compound & space group & case & functional & remark & result \\
\hline
orthorhombic Pt3Au intermetallic & Pmmm & neutral Pt vacancy (next to 2 Au and 10 Pt), 32-atom simulation cell & DFT-HSE06 & - & D(E) averaged from about 0.4 eV below to about 0.4 eV above EF 0.820 states/eV per atom \\
triclinic PtAgCu8Al2 intermetallic & P1 & - & DFT-r2SCAN & - & D(E) averaged from about 0.4 eV below to about 0.4 eV above EF 0.267 states/eV per atom \\
rhombohedral Sc2AsO & R-3m & Cl on the O site, 25% Cl substitution & r2SCAN-L & - & D(E) averaged from about 0.4 eV below to about 0.4 eV above EF 0.411 states/eV per atom \\
cubic Hf4Zr4Mo3WIr4 & P-43m & - & DFT (LDA) & - & D(E) averaged from about 0.4 eV below to about 0.4 eV above EF 0.722 states/eV per atom; mixing energy relative to HfZrMoIr and HfZrWIr in the F-43m structure 0.052 meV/atom \\
hexagonal Sc10Ga3Bi3 intermetallic & P-62m & neutral Bi-on-Ga antisite defect, 32-atom simulation cell & r2SCAN+SOC & - & D(E) averaged from about 0.4 eV below to about 0.4 eV above EF 0.711 states/eV per atom \\
rhombohedral ruthenium niobium oxide (RuNbO4) & R-3m & - & DFT-PBEsol & - & D(E) averaged from about 0.4 eV below to about 0.4 eV above EF 0.770 states/eV per atom \\
tetragonal NbW3Mo2 intermetallic & P4/mmm & Hf on the W site (next to 8 W), on 1 of 12 sublattice sites & DFT (LDA) & - & D(E) averaged from about 0.4 eV below to about 0.4 eV above EF 0.476 states/eV per atom \\
inverse spinel nickel ferrite & Imma & neutral Fe-on-Ni antisite defect, 28-atom simulation cell & DFT-PBEsol & doubtful & D(E) averaged from about 0.4 eV below to about 0.4 eV above EF 0.614 states/eV per atom; spin polarisation near the Fermi level -87.94 %; total spin magnetic moment of the cell 18 μB; maximum local spin moment 3.223 μB \\
tetragonal Hf2PdCu2 intermetallic & P4/mbm & Ni on the Pd site, on 1 of 6 sublattice sites & DFT-r2SCAN & - & D(E) averaged from about 0.4 eV below to about 0.4 eV above EF 0.717 states/eV per atom \\
tetragonal MoCuAl4 intermetallic & I4/mmm & - & DFT (LDA) & - & D(E) averaged from about 0.4 eV below to about 0.4 eV above EF 0.175 states/eV per atom \\
orthorhombic Ti2TaRuAl4 intermetallic & Pmm2 & neutral Al vacancy (site 1 of 4), 32-atom simulation cell & DFT-PBEsol & - & D(E) averaged from about 0.4 eV below to about 0.4 eV above EF 0.701 states/eV per atom \\
TaMo3Se4Te4 & P1 & neutral Te interstitial, 24-atom cell & HSE03 & doubtful: the cells may differ in a second way, such as a distortion that only some of them made, so their differences needn't come from the stated change & D(E) averaged from about 0.4 eV below to about 0.4 eV above EF 0.194 states/eV per atom \\
tetragonal HfPd2 intermetallic & I4/mmm & - & WC & - & D(E) averaged from about 0.4 eV below to about 0.4 eV above EF 0.551 states/eV per atom \\
Ni2AuSn & I4/mmm & As substituting for Sn, 1 in 8 & SG4 & - & D(E) averaged from about 0.4 eV below to about 0.4 eV above EF 0.595 states/eV per atom \\
triclinic Sn3Si4C3 & P1 & neutral C vacancy (site 3 of 3), 30-atom simulation cell & DFT-PBEsol & - & D(E) averaged from about 0.4 eV below to about 0.4 eV above EF 0.200 states/eV per atom \\
cubic scandium iridium germanide (Sc4Ir7Ge6) & Im-3m & - & OFR2 & - & D(E) averaged from about 0.4 eV below to about 0.4 eV above EF 0.384 states/eV per atom \\
ε-tantalum nitride & P-62m & - & OFR2 & - & D(E) averaged from about 0.4 eV below to about 0.4 eV above EF 0.100 states/eV per atom \\
tetragonal TaNi2Al3 intermetallic & P4/mmm & - & DFT-HSE06 & - & D(E) averaged from about 0.4 eV below to about 0.4 eV above EF 0.276 states/eV per atom \\
Ta5NbW3Ru3 & Pm & neutral Ta-on-Ru antisite (site 3 of 3), 24-atom cell & vdW-DF3-opt1 & - & D(E) averaged from about 0.4 eV below to about 0.4 eV above EF 0.503 states/eV per atom \\
Sc8Sn2SeS5 & Immm & - & DFT-HSE06 & - & D(E) averaged from about 0.4 eV below to about 0.4 eV above EF 0.345 states/eV per atom; mixing energy relative to Sc4SnSe3 and Sc4SnS3 in the Cmmm structure 17.49 meV/atom \\
trigonal zirconium ruthenium aluminum germanide (Zr3RuAl3Ge2) & P31m & - & DFT-HSE06 & - & D(E) averaged from about 0.4 eV below to about 0.4 eV above EF 0.389 states/eV per atom \\
Hf6ZrCN6 & R3m & neutral N vacancy (site 3 of 6), 56-atom cell & r2SCAN+SOC & - & D(E) averaged from about 0.4 eV below to about 0.4 eV above EF 0.283 states/eV per atom \\
cubic ordered Hf0.5Zr0.5Zn2 & F-43m & Ga on the Zn site, on 1 of 16 sublattice sites & OFR2 & - & D(E) averaged from about 0.4 eV below to about 0.4 eV above EF 0.926 states/eV per atom \\
trigonal W2AgCuAl8 intermetallic & P312 & Ta on the W site (next to 9 Al and 3 Cu), on 1 of 6 sublattice sites & WC & - & D(E) averaged from about 0.4 eV below to about 0.4 eV above EF 0.517 states/eV per atom \\